Pd₃MnSr₂Ge₄ [#115]; r2SCAN meta-GGA; 11 component of the elastic stiffness tensor in Voigt notation 134 GPa; 12 component of the elastic stiffness tensor in Voigt notation 42.5 GPa; 13 component of the elastic stiffness tensor in Voigt notation 74.1 GPa; 33 component of the elastic stiffness tensor in Voigt notation 118 GPa; 44 component of the elastic stiffness tensor in Voigt notation 43.0 GPa; 66 component of the elastic stiffness tensor in Voigt notation 24.0 GPa
AuAgK₂H₆ [#139]; r²SCAN shifted to the HSE06 gap; refractive index extrapolated to infinite wavelength 2.37; ion-clamped dielectric constant 5.60; n(589 nm) 2.81; birefringence Δn at long wavelengths 0.412; birefringence at a wavelength of 589 nm 0.821; direct-transition absorption onset at α = 1 × 10⁴ cm⁻¹ 2.31 eV